Ti4MoN4 [I4/m]; DFT-PBEsol; bulk resistivity at room temperature 26.2 μΩ·cm
ordered Mg1.5Hg0.5Au [P4/mmm]; DFT-r2SCAN; bulk resistivity at room temperature 7.2 μΩ·cm
YPt8P2 (yttrium platinum phosphide) [C2/m]; DFT-r2SCAN; bulk resistivity at room temperature 33.3 μΩ·cm
Mg3Ag3Ga8 [Immm]; DFT-r2SCAN; bulk resistivity at room temperature 17.9 μΩ·cm